Q: What does DFT (PBEsol) give for amorphous Ru30Al45N25 (melt-quenched) (remark: its elements have begun to separate, so it may depend on the cell's size; not fully relaxed; a learned potential made the glass)?
A: The shortest distance from N to the nearest N is 2.59 Å, the shortest distance from N to the nearest Ru is 1.86 Å, the shortest distance from N to the nearest Al is 1.79 Å, the shortest distance from Ru to the nearest Ru is 2.25 Å, the shortest distance from Ru to the nearest Al is 2.38 Å and the shortest distance from Al to the nearest Al is 2.45 Å.